DFT results

Q: What does r2SCAN+rVV10 give for a surface C atom (bonded to 3 Si, and to Zn of the adsorbate; level with the adsorbate-free surface's top heavy atom; one of 2 alike) beside reacted ZnEt2 (split into C2H5Zn (on C and Si) and C2H5 (on Si)) on bare 4H-polytype SiC(11-20) (adsorbate coverage of 0.93 per nm²) (remark: other products may be lower)?
A: The C-Si bond length (min) is 1.80 Å, the longest C-Si bond distance is 1.89 Å and the C–Zn(ads) bond length is 2.06 Å.